Computed values

As measured, HgCl (I4/mmm) has a = 4.46, c = 10.91 Å (HgCl type). At the GGA-PBEsol level, calomel (HgCl) shows an a-axis lattice constant of 4.452 Å and a unit-cell edge length c of 10.931 Å.